Simulation summary

1. Mg2CdZnO4 [P3m1], +2.4% biaxial strain in the (0001) plane: r2SCAN harmonic average of the effective mass of holes over crystal directions 1.107 m0, strain-induced change in total energy 6.921 meV atom⁻¹, average of the two in-plane principal stresses (tension taken as positive) 3.364 GPa